DFT results

- rhombohedral TlPu3Br8 in R-3m: r²SCAN+rVV10 Pu atomic magnetic moment μ(Pu) 5.30 μ_B
- orthorhombic Ba4Zn3Ga in Pmm2: r2SCAN elastic constant C44 11.6 GPa, elastic constant C55 7.0 GPa, elastic constant C66 7.6 GPa
- trigonal Sr3Ga2SbO9 in P-3m1: r2SCAN Sb 5p electron count per atom (filled states) 1.1, centre of gravity of the occupied Sb 5p states with respect to the Fermi energy -4.78 eV, O 2p electron count per atom (filled states) 5.1, centre of gravity of the occupied O 2p states with respect to the Fermi energy -2.03 eV
- tetragonal LaIrPtAl2 in P4/nmm: r2SCAN electric field gradient (EFG) Vzz at lanthanum nuclei 1.30 ×10²¹ V/m², electric field gradient asymmetry η at the lanthanum nucleus 0.00, unsigned quadrupole coupling constant (QCC) of La 6.48 MHz, highest zero-field quadrupole resonance frequency of the La nuclei 1.39 MHz
- monoclinic Cs2SrCrI6 in C2/m: r²SCAN+U+rVV10 hull distance 26 meV/atom, crystallographic density Dx 4.38 g/cm^3, DFT+SOC formation energy -1.453 eV per atom
- tetragonal Sr2Pd4CuAs3 in P-4m2: r2SCAN optical absorption per unit volume of a small spherical particle in water between 400 and 700 nm 26 μm²/μm³, optical absorption per unit volume of a small spherical particle in water between 700 and 1350 nm 9.3 μm²/μm³
- monoclinic Rb3K2BaBr6 in C2/m: r²SCAN+rVV10 Br 4p electron count per atom (filled states) 5.8, centre of gravity of the occupied Br 4p states with respect to the Fermi energy -6.03 eV
- tetragonal MgPd4Au4 in I4/mmm: r2SCAN bulk modulus 156 GPa
- Co3Mn3Sb2O16 in P1: r²SCAN+U shifted to the HSE06 gap calculated onset energy in excess of the band gap Eg 0.06 eV, direct optical absorption onset E_onset at 10 μm⁻¹ 3.33 eV, direct-transition absorption coefficient α(589 nm) 0.00 per μm, η_max of an ideal 0.5 μm thick solar cell (direct transitions only) 9.4 %
- BaCo3O6 in C2/m: r²SCAN+U magnetic moment per atom 0.00 μB per atom
- rhombohedral Sr2Pd3Au in R-3m: r2SCAN bare conduction-electron plasma energy Ep 3.95 eV, lowest unscreened intraband plasma energy over electric-field directions 3.58 eV, lowest plasmon energy ħω_pl 7.55 eV, −ε1/ε2 at 633 nm 0.12, solar absorptance at zero transmittance 44 %, VLT (10 nm film) 26 %
- monoclinic Mg13Rh in C2/m: r2SCAN bare plasma frequency ωpl 4.40 eV, rms electron group velocity at EF 7.06 ×10⁵ m/s, bulk resistivity × electron mean free path 19.9 ×10⁻¹⁶ Ω m², minimum plasma energy ħω_p 4.32 eV, maximum Drude plasma frequency 4.55 eV, resistivity scaling figure of merit ρλ for the best axis 19.1 ×10⁻¹⁶ Ω m²
- cubic Cs2NaInI6 in Fm-3m: r²SCAN+rVV10 density-of-states mass of conduction electrons 0.27 m0, effective conduction band density of states (300 K) 3.4e+18 per cm³, ΔE to next CB 3.40 eV, hole eff. mass 1.3 m0, hole density-of-states effective mass 5.0 m0, effective density of states in the valence band at room temperature 2.8e+20 per cm³
- CrNi6Zn3 in P21/m: r2SCAN magnetic moment per atom 0.00 μB per atom
- monoclinic Ba7PtAu4 in Cm: r2SCAN bare plasma frequency ωpl 1.94 eV, rms electron group velocity at EF 3.01 ×10⁵ m/s, bulk resistivity × electron mean free path 42.5 ×10⁻¹⁶ Ω m², minimum plasma energy ħω_p 1.64 eV, maximum Drude plasma frequency 2.30 eV, resistivity scaling figure of merit ρλ for the best axis 31.5 ×10⁻¹⁶ Ω m²
- rhombohedral Cs2Cd3ZnF12 in R-3m: r2SCAN calculated E_CBM − E_VBM in the gapped spin channel 5.20 eV